First-principles data

We ran DFT-r2SCAN on tetragonal RbNa2VO4 (space group I-42m) and found that its net spin moment is 0.00 μB per atom.

We ran DFT-HSE06 on orthorhombic NaGeON (space group Pna2_1) and found that its net spin moment is 0.00 μB per atom.

We ran DFT-r2SCAN on TlBaBiTeO6 (space group P4/nmm) and found that its net spin moment is 0.00 μB per atom.

When hexagonal Li2MgNi3O8 (space group P6_3mc) is calculated with DFT-r2SCAN, the net spin moment is 0.00 μB per atom.

When RaTiN2 (space group I-42d) is calculated with r2SCAN+rVV10, the net spin moment is 0.00 μB per atom.

We ran DFT-r2SCAN on monoclinic Ba3C11O2 (space group C2/m) (remark: the magnetic order is undecided) and found that its net spin moment is 0.02 μB per atom.

When rock salt holmium monoselenide is calculated with DFT-r2SCAN (remark: 4f moments left out), the net spin moment is 0.00 μB per atom.

When BiZn3O3F5 (space group P2/m) is calculated with r2SCAN+rVV10, the net spin moment is 0.00 μB per atom.